Computed values

We ran r2SCAN ΔSCF on r2SCAN+rVV10 geometries on a surface Hf atom (bonded to 4 O and 2 F, and to F of the adsorbate; 1.1 Å below the adsorbate-free surface's top heavy atom) beside reacted hexafluoroacetylacetone (enol) (split into C5HF6O2 (on Hf) and H (on O)) on F-terminated monoclinic HfO2(001) (7.6 bridging F/nm²) (adsorbed at a surface density of 0.95 × 10¹⁴ per cm²) (remark: its lab check passed, but had no case like this; one of several forms of this termination; the surface is metastable, as it has a lower form; its calibration, in a metal, may not carry over; other products may be lower; less sure for a transition metal in a compound) and found that its Hf 4f7/2 binding energy (referenced to the vacuum level of the adsorbate-free surface, calibrated to one measured line) is 22.73 eV.